According to DFT (PBEsol), ordered BaSn0.75Si0.25Ge (P1) has an E_f of -0.54 eV atom⁻¹.

At the HSE06 hybrid DFT level, Ga2PtCa (Cmcm) (remark: doubtful: it includes the strain energy of another functional's geometry) shows an E_f of -0.86 eV atom⁻¹.